Calculated properties

| crystal | case | functional | remark | magnitude of the difference between its faces' vacuum levels [eV] |
|---|---|---|---|---|
| slab model of the tetragonal Hf0.5Zr0.5O2 (101) surface (P42/nmc, free-standing, 5 cation layers) | indexed on a 3.6 × 3.6 × 5.2 Å cell, Hf and Zr in alternate planes, with 4 H2O taken up on each face per 45 Å² cell | r2SCAN on r2SCAN+rVV10 geometries | not checked against measurements; it may have no barrier to the lower form; sensitive to the arrangement of H; only metastable | 0.03 |
| M-phase (P21/c) ZrO2 (100) film with 6 layers of metal ions and vacuum on both sides | with 1 NH3 taken up on each face per 28 Å² cell | PBEsol on r2SCAN+rVV10 geometries | not checked against measurements; sensitive to the arrangement of H | 0.00 |
| a free-standing (110) film of 8 cation layers cut from polar orthorhombic (Pca21) HfO2 | polar axis c, with 3 HF taken up on each face per 36 Å² cell | PBEsol on r2SCAN+rVV10 geometries | not checked against measurements; sensitive to the arrangement of H | 0.00 |